the reaction COOH* → COH* + O* on Ru(10-11) was studied in rev-vdW-DF2 (remark: this method missed its lab check), where its activation barrier from the adsorbed reactant equals 0.69 eV.